DFT results

Calculations on Zr3Co2Ir [Cmmm] with r2SCAN meta-GGA yield a magnitude of the Co spin magnetic moment with spin-orbit coupling of 1.63 Bohr magnetons, a magnitude of the Ir spin magnetic moment with spin-orbit coupling of 0.23 Bohr magnetons and a total spin magnetic moment with spin-orbit coupling of 2.80 μB per formula unit.
With r2SCAN+U, we obtain for AcCrUO6 [P-31c] a magnitude of the Cr spin magnetic moment with spin-orbit coupling of 2.41 Bohr magnetons.